[DFT-r2SCAN] low-density amorphous InGaZnO₄ (4.75 g/cm³), O atom (bonded to 1 In, 1 Ga and 1 Zn; 3.47 Å from the defect) at interstitial H (charge -1; as H on metal; nearest metals In at 1.8 Å, Ga at 2.7 Å, Zn at 2.8 Å, Ga at 3.1 Å and In at 3.3 Å) (remark: such values missed their lab check; a learned potential made the glass; usually not the lowest form at this charge): ¹⁷O quadrupolar coupling constant C_Q = 5.19 MHz, asymmetry η_Q of the quadrupole coupling tensor = 0.40